Q: What does r²SCAN+rVV10 give for tin sesquiselenide (R-3c)?
A: The Drude plasma energy ħΩ_p is 2.52 eV, the vF,rms is 3.49 ×10⁵ m/s, the electrical resistivity times electron MFP is 30.3 ×10⁻¹⁶ Ω m², the smallest intraband plasma frequency is 2.20 eV, the largest principal plasma frequency is 3.08 eV and the resistivity scaling figure of merit ρλ for the best axis is 23.0 ×10⁻¹⁶ Ω m².

Q: What does r2SCAN give for IrAsSe (Pca2_1)?
A: The n(Ir 5d) per atom summed over filled states is 7.9, the centroid of the occupied Ir 5d PDOS (E_VBM = 0) is -2.42 eV, the n(As 4s) per atom summed over filled states is 1.7, the centroid of the occupied As 4s PDOS (E_VBM = 0) is -10.76 eV, the n(As 4p) per atom summed over filled states is 3.3 and the centroid of the occupied As 4p PDOS (E_VBM = 0) is -3.50 eV.